Ca2Pt7GaSi3 [I-4m2], Bi substituting for Si (5-fold site), 1 in 6; optB88-vdW; density of states within about 0.4 eV of the Fermi energy: 0.339 states/eV per atom
TiSi(010) surface [Cmmm], 10.3 Å thin film; GGA-PBEsol; vacuum work function: 3.70 eV
Ti8N4O [P-4m2], neutral vacant titanium site (Va_{Ti}) (next to 1 N and 2 O), supercell size: 26 atoms; rev-vdW-DF2; density of states within about 0.4 eV of the Fermi energy: 0.623 states/eV per atom
CaCuAs [P-6m2]; r²SCAN; formation energy from the elements: -0.91 eV per atom
ScBr2I [C2/m]; r2SCAN+D3(BJ); mean atomic volume: 33.3 Å³/atom
FePt5Zn4(101) surface [P4/mmm], 11.1 Å thin film; r²SCAN; surface energy per unit area: 1.92 J/m²
RuAl2 [Fddd], Mn substituting for Ru, 12.5% Mn; PBEsol+SOC; total spin magnetic moment of the cell: 0.925 Bohr magnetons; highest spin moment of any atom: 1.192 Bohr magnetons; max. abs. orbital moment on a single atom: 0.086 Bohr magnetons
SnGeSi5C [I-4]; PET-MAD-S 1.6 (machine-learned potential); elastic constant C44: 80.06 GPa; maximum zone-centre phonon frequency ω_max of the modelled cell: 688.2 cm-1; energy relative to the composition-weighted average of Ge2Si5C and Sn2Si5C in their I-4 forms: -10.48 meV atom⁻¹; ν_VRH: 0.221; isotropic aggregate V_P: 6.840 km s⁻¹; polycrystalline transverse sound velocity: 4.091 km s⁻¹
Ca2Al3 [Fdd2], (100) surface, 12.7 Å film; HSE (remark: doubtful: it includes the strain energy of another functional's geometry); surface energy per unit area: 0.90 J/m²
Ga2GeS [I-42d]; GGA-PBEsol; cell parameter a: 5.598 Å; lattice constant c: 11.35 Å; theoretical density: 4.560 g/cm3; ⟨d_NN⟩: 2.428 Å; mean bond length at the S site for 4-fold coordination: 2.449 Å
B8N3P4As [Pmm2], neutral vacant boron site (Va_{B}) (site 2 of 6), supercell size: 64 atoms; r²SCAN (remark: doubtful: the result may have an error that comes from the set-up or the analysis); avg. 1NN radial relaxation around the defect (+ outward, − inward): 0.263 Å
ZrPdIn2(010) surface [Cmcm], 10.4 Å thin film; MS1 (remark: doubtful: it includes the strain energy of another functional's geometry); surface energy per unit area: 1.17 J/m²
V2CSi [P63/mmc], neutral antisite carbon on the silicon sublattice (C_{Si}), supercell size: 32 atoms, reference: pure elements; TM (remark: doubtful: it includes the strain energy of another functional's geometry); E_form: 2.89 eV
Mg3HgZn2Te6 [P3m1], Tl substituting for Hg, 1 in 4; GGA-PBEsol (remark: doubtful: the moment doesn't fit the electron count, so bands are partly filled on this k-mesh); total spin magnetic moment of the cell: 0.563 Bohr magnetons; highest spin moment of any atom: 0.099 Bohr magnetons
Cu3Au-type TiIr3, tungsten at the iridium position (W_{Ir}), sublattice concentration 1/24; r2SCAN+SOC; density of states within about 0.4 eV of the Fermi energy: 0.670 states/eV per atom
KMnO4(001) surface [Pnma], 7.4 Å thin film; HSE; ⟨d_NN⟩: 1.779 Å; slab thickness between the outermost nuclei: 6.826 Å; shortest interatomic distance d_min: 1.560 Å
TiMo8 [I4/mmm]; LDA; density of states within about 0.4 eV of the Fermi energy: 0.606 states/eV per atom
CsHSe(11-20) surface [R3m], 16.8 Å thin film; HSE; theoretical energy gap: 3.68 eV
tetragonal SrNbO3, neutral vacant oxygen site (Va_{O}) (6-fold site), supercell size: 40 atoms, reference: pure elements; TM (remark: doubtful: it includes the strain energy of another functional's geometry); E_form: 6.19 eV
BaCoSi2(100) surface [Pmmn], 7.7 Å thin film; vdW-DF3-opt1; theoretical energy gap: 0.00 eV
Gd2BiO2(100) surface [I4/mmm], 7.7 Å thin film; r²SCAN; highest spin moment of any atom: 6.916 Bohr magnetons
Ti2TaCo3(101) surface [P4/mmm], 8.2 Å thin film; r2SCAN+rVV10; theoretical energy gap: 0.00 eV
Fe6BGe2 [P-62m], silicon at the germanium position (Si_{Ge}), sublattice concentration 1/6; r2SCAN+rVV10; density of states within about 0.4 eV of the Fermi energy: 0.440 states/eV per atom; spin polarisation near the Fermi level: -61.72 %; total spin magnetic moment of the cell: 40.92 Bohr magnetons; highest spin moment of any atom: 2.542 Bohr magnetons
Sc3FeC4 [Immm], (010) surface, 6.5 Å film; HSE (remark: doubtful); vacuum work function: 4.05 eV